Substitutional Ta (Nb site) at the 1/2⟨111⟩ dislocation of edge character in cubic columbium (Nb) in Im-3m, cubic (Burgers vector b = 1/2⟨111⟩, ξ = ⟨112⟩, glide on (110), linear defect density of 1 per 8.0 Å) was studied in GGA-PBEsol, where its distance from Ta to its nearest atom (in the bulk) equals 2.84 Å and its Löwdin charge of Ta (in the bulk) equals 0.08 e.
Ta on Co's site at the prismatic ⟨a⟩ edge dislocation in Co in P63/mmc (Burgers vector 1/3⟨11-20⟩, line along [0001], glide plane (1-100), one defect per 8.2 Å of line) was studied in RPBE, where its distance from Ta to its nearest atom (at the core) equals 2.52 Å, its Löwdin charge of Ta (at the core) equals -0.10 e, its Hirshfeld moment of Ta (at the core) equals 0.58 μB, its distance of its best site from the core's centre equals 1.4 Å and its excess Voronoi volume of its best site in the clean core equals 18.3 %.